| compound | system | theory | remark | ⟨d_bond⟩ in cation layer 1 from the higher-E_vac face [angstrom] | ⟨d_bond⟩ in cation layer 2 from the higher-E_vac face [angstrom] | ⟨d_bond⟩ in cation layer 3 from the higher-E_vac face [angstrom] | ⟨d_bond⟩ in cation layer 4 from the higher-E_vac face [angstrom] | ⟨d_bond⟩ in cation layer 5 from the higher-E_vac face [angstrom] | ⟨d_bond⟩ in cation layer 6 from the higher-E_vac face [angstrom] |
|---|---|---|---|---|---|---|---|---|---|
| free-standing ZrO₂ slab (parent phase: non-polar orthorhombic Pbcn, orientation: (101), cation layers: 7) | Miller indices referred to a 5.0 × 5.6 × 5.2 Å cell, clean surface | r2SCAN+rVV10 | not checked against measurements; the Pbcn crystal isn't quite a minimum | 2.095 | 2.118 | 2.088 | 2.098 | 2.090 | 2.146 |